First-principles data

Calculations on the Sr self-interstitial in matlockite-type SrClF (space group #129) (defect formation energy minimized over growth conditions) with r2SCAN with HSE06 band edges (remark: further charges may be stable) yield a formation energy with Fermi level at valence band top (charge +1) of -0.08 eV.
Calculations on F at the O position in LaGaOS$_2$ (space group #57) (defect formation energy minimized over growth conditions) with r2SCAN with HSE06 band edges yield a formation energy with Fermi level at valence band top (charge +1) of -0.06 eV.
With r2SCAN+rVV10 with HSE06 band edges, we obtain for Mn at the Zn position in AgZn$_2$AlTe$_4$ (space group #121) (defect formation energy minimized over growth conditions) a formation energy with Fermi level at valence band top (charge 0) of 0.06 eV.
Calculations on the O self-interstitial in wolframite-type InVO$_4$ (space group #13) (defect formation energy minimized over growth conditions) with r2SCAN with HSE06 band edges yield a formation energy with Fermi level at valence band top (charge +3) of 0.35 eV and a formation energy with Fermi level at valence band top (charge +2) of 1.11 eV.
Calculations on Nb on Zr's site in MgZrN2 (space group I41/amd) (in the growth that favours it most) with r2SCAN with HSE06 band edges yield a formation energy with Fermi level at valence band top (charge +1) of -1.38 eV and a formation energy with Fermi level at valence band top (charge 0) of 0.22 eV.
With r2SCAN with HSE06 band edges, we obtain for Pb on Bi's site in Bi14O16(SeO4)5 (space group C2) (site 4c at 0.24 0 0.82, in equilibrium with the phases into which the crystal would decompose) (remark: further charges may be stable) a formation energy with Fermi level at valence band top (charge +1) of 0.43 eV.
Calculations on Co at the Zr position in Ca$_3$ZrSi$_2$O$_9$ (space group #14) (defect formation energy minimized over growth conditions) with r2SCAN with HSE06 band edges yield a formation energy with Fermi level at valence band top (charge +3) of -0.21 eV, a formation energy with Fermi level at valence band top (charge +2) of 0.39 eV and a formation energy with Fermi level at valence band top (charge +1) of 0.49 eV.
Calculations on S vacancy in 1T-PtS2 (space group P-3m1) (in the growth that favours it most) with r2SCAN+rVV10 with HSE06 band edges yield a formation energy with Fermi level at valence band top (charge -2) of 3.95 eV.